DFT results

Q: What does r2SCAN give for Be on Ga's site next to Be on Ga's site in wurtzite GaN (P63mc) (charge -1, Cs symmetry, local vibrational mode: the 4th highest of 9, in a phonon gap)?
A: The share of the mode's kinetic energy (on the defect's Be with the longer distance to its nearest N) is 0.41, the share of the mode's kinetic energy (on an N 1.77 Å from the defect's Be) is 0.26, the share of the mode's kinetic energy (on an N 1.84 Å from the defect's Be) is 0.05, the share of the mode's kinetic energy (on an N 1.80 Å from the defect's Be) is 0.04, the share of the mode's kinetic energy (on an N 1.81 Å from the defect's Be) is 0.04 and the angle of the motion from the c axis (for the defect's Be with the longer distance to its nearest N) is 36 degrees.

Task: estimate the r2SCAN result for a C_{Al}-C_{Al} pair in α-Al2O3 (R-3c) (charge -2, Ci symmetry, local vibrational mode: the 5th highest of 5).
Answer: share of the mode's kinetic energy (on an O 1.31 Å from the defect's C, the higher in share of 2 such) 0.27, share of the mode's kinetic energy (on an O 1.31 Å from the defect's C, the lower in share of 2 such) 0.27, share of the mode's kinetic energy (on the other of the defect's two C) 0.12, share of the mode's kinetic energy (on one of the defect's two C) 0.12, share of the mode's kinetic energy (on a nearby Al, the higher in share of 2 such) 0.07 and share of the mode's kinetic energy (on a nearby Al, the lower in share of 2 such) 0.07

Q: What does r2SCAN give for a P_{In}-Be_{In} pair in InP (charge -1, Cs symmetry, local vibrational mode: the 3rd highest of 13 found about its light atoms) (remark: further local modes may be missing; the cell may be too small)?
A: The share of the mode's kinetic energy (on the defect's Be) is 0.82, the share of the mode's kinetic energy (on a P 2.26 Å from the defect's Be, the higher in share of 2 such) is 0.08, the share of the mode's kinetic energy (on a P 2.26 Å from the defect's Be, the lower in share of 2 such) is 0.08 and the angle of the motion from a ⟨110⟩ direction (for the defect's Be) is 1 degrees.

Task: estimate the r2SCAN result for vanadium (V, which isn't a vacancy) on Si's site next to interstitial C in 4H-SiC (P63mc) (4H polytype, charge +2, Cs symmetry, local vibrational mode: the highest of 3 found about its light atoms) (remark: further local modes may be missing).
Answer: share of the mode's kinetic energy (on the defect's C) 0.70, share of the mode's kinetic energy (on a C 1.44 Å from the defect's C) 0.22, share of the mode's kinetic energy (on a C 1.47 Å from the defect's C) 0.06 and angle of the motion from the c axis (for the defect's C) 12 degrees

Task: estimate the r2SCAN result for a C_{N}-Be_{Al} pair in AlN (charge +4, C1 symmetry, local vibrational mode: the highest of 3, mainly a stretch of N-C).
Answer: share of the mode's kinetic energy (on the defect's C) 0.54, share of the mode's kinetic energy (on an N 1.37 Å from the defect's C) 0.34, share of the mode's kinetic energy (on the defect's Be) 0.06, share of the mode's kinetic energy (on an N 1.43 Å from the defect's C) 0.03 and angle of the motion from the c axis (for the defect's C) 71 degrees

Task: estimate the r2SCAN result for a Zn_{Ga}-N_{O} pair in beta-Ga2O3 (charge +2, at a 4-fold site of Ga and a 3-fold site of O, C1 symmetry, local vibrational mode: the only one, mainly a stretch of O-N).
Answer: share of the mode's kinetic energy (on the defect's N) 0.55 and share of the mode's kinetic energy (on an O 1.27 Å from the defect's N) 0.44

Task: estimate the r2SCAN result for a Si_{Ga}-N_{As} pair in GaAs (charge -1, Cs symmetry, local vibrational mode: the 4th highest of 5).
Answer: share of the mode's kinetic energy (on an As 2.59 Å from the defect's Si, the lower in share of 2 such) 0.02 and angle of the motion from a ⟨111⟩ direction (for the defect's Si) 11 degrees

Task: estimate the r2SCAN result for B on Mg's site next to Na on Mg's site in MgO (Fm-3m) (charge -1, Cs symmetry, local vibrational mode: the 3rd highest of 3) (remark: may lie within the host's longitudinal optical band).
Answer: share of the mode's kinetic energy (on the defect's B) 0.46, share of the mode's kinetic energy (on an O 1.53 Å from the defect's B, the higher in share of 2 such) 0.07, share of the mode's kinetic energy (on an O 1.53 Å from the defect's B, the lower in share of 2 such) 0.07, share of the mode's kinetic energy (on an O 1.60 Å from the defect's B) 0.05, share of the mode's kinetic energy (on a Mg 2.54 Å from the defect's B, the higher in share of 2 such) 0.03 and share of the mode's kinetic energy (on a Mg 2.54 Å from the defect's B, the lower in share of 2 such) 0.03